Computed values

According to WC, Zn3Se2Te [I-4m2] (uniaxially strained by +3% along [100]) has a lowest photon energy hν with α ≥ 10 μm⁻¹ of 2.328 eV, a reflectance R at λ = 589 nm of 29.10 %, a n(589 nm) of 3.310, an extinction coefficient k at 589 nm of 0.315, a n(193 nm) of 1.789 and an extinction coefficient k at 193 nm of 2.247.

At the PET-OMat-S (machine-learned potential) level, intermetallic Mn2NiPd [P4/nmm] (remark: not the ground state) shows a G_VRH of 60.60 GPa, a VRH-averaged elastic modulus E of 164.2 GPa, a C11 of 281.6 GPa, a C12 of 117.1 GPa, a C13 of 169.5 GPa and a C33 of 224.8 GPa.

According to PBEsol, ZnAuAgSiS4 [I-4] ((001) in-plane biaxial strain of +2%) (remark: doubtful) has a harmonic average of the effective mass of holes over crystal directions of 0.325 m₀.

At the HISS level, intermetallic Au7Li [I4/mmm] (constrained to the Au7Cu lattice) shows a calculated band gap E_g of 0.00 eV.

At the SOGGA11 level, Ga7N3As3Sb [Imm2] (uniaxially strained by +1% along [100]) shows an atomic volume of 18.0 Å^3/atom.

At the PBEsol level, GaAlY2ScN5 [Cm] shows a calculated band gap E_g of 2.03 eV.

At the PBEsol level, yttrium hafnium zirconium oxide (Y4HfZr3O14) [R-3m] shows an atomic volume of 12.8 Å^3/atom.

At the r²SCAN level, potassium rhenium bromide (KReBr6) [R-3] (under biaxial strain of -3% in the (0001) plane, other dimensions fixed) shows a density of states N(E) averaged over approximately E_F ± 0.2 eV of 0.492 states/eV per atom, a spin polarization P close to the Fermi level of 99.99 %, a maximum local spin moment of 1.797 Bohr magnetons, an energy difference ΔE with respect to the unstrained lattice of 6.961 meV/atom and a mean biaxial stress (tension positive) of -1.163 GPa.